Simulation summary

crystal & space group & system & method & result \\
\hline
MoSiGe & P3212 & +1.5% biaxial strain in the (11-20) plane & B1WC & calculated lowest direct band-gap energy E$_{dir}$ 1.106 eV \\
Sc$_5$AlB$_2$N$_8$ & P3m1 & pressure: 3 GPa & r2SCANh & calculated lowest direct band-gap energy E$_{dir}$ 3.099 eV \\
PtSCl2 & P-1 & +2.4% biaxial strain in the (100) plane & DD-RSH-CAM & calculated lowest direct band-gap energy E$_{dir}$ 3.580 eV \\
Pb$_4$As$_2$O & I4mm & constrained to the Ba$_4$As$_2$O lattice & evGW0@r2SCAN & calculated lowest direct band-gap energy E$_{dir}$ 0.447 eV \\
ScAgHfS$_4$ & Imma & - & DFT-HSE06 & calculated lowest direct band-gap energy E$_{dir}$ 1.545 eV \\
Cu$_2$GaScS$_4$ & I$\bar{4}$ & - & DFT-r2SCAN & calculated lowest direct band-gap energy E$_{dir}$ 1.831 eV \\
C4H9NO2Te & P-1 & - & HSE06+D3 & calculated lowest direct band-gap energy E$_{dir}$ 3.982 eV \\
C$_2$P$_2$Te$_3$ & Pnma & - & DFT-HSE06 & calculated lowest direct band-gap energy E$_{dir}$ 0.736 eV; hole conductivity effective mass (directional harmonic mean) 0.983 m_0 \\
Mg$_3$HgZn$_4$Se$_8$ & P3m1 & biaxially strained by -2% in the (0001) plane & BEEF-vdW & calculated lowest direct band-gap energy E$_{dir}$ 0.523 eV \\
CF$_4$ phase II & - & pressure: 4 GPa & TASK & calculated lowest direct band-gap energy E$_{dir}$ 13.59 eV \\
AsH$_3$ & Ama2 & - & HSE06+D3(BJ) & calculated lowest direct band-gap energy E$_{dir}$ 4.742 eV \\
YScGaN$_3$ & Imm2 & pressure: 2.5 GPa & DFT-HSE06 & calculated lowest direct band-gap energy E$_{dir}$ 2.725 eV \\